DFT results

[PBE+U] LiBaVF6 in P-31c: lattice constant a = 5.378 Å, lattice constant c = 11.21 Å
[PBE+D3(BJ)] BiSb3Te6 in R3m: lattice constant a = 4.303 Å, lattice constant c = 59.87 Å, density = 6.953 g/cm³, mean distance to the nearest neighbour = 3.049 Å
[DFT-PBEsol] Y3Sc2InN6 in P2/m, -0.75% uniaxial strain along [100]: lattice constant a = 5.702 Å, lattice constant b = 3.339 Å, lattice constant c = 8.164 Å, density = 5.934 g/cm³, mean distance to the nearest neighbour = 2.316 Å, shortest distance from Sc to its first shell of neighbours = 2.288 Å
[DFT-r2SCAN] MoNi in P4/mmm, +0.8% biaxial strain in the (001) plane: lattice constant a = 2.644 Å, lattice constant c = 3.725 Å, density = 9.863 g/cm³, mean distance to the nearest neighbour = 2.639 Å, shortest distance from Ni to its first shell of neighbours = 2.639 Å, longest distance from Ni to its first shell of neighbours = 2.644 Å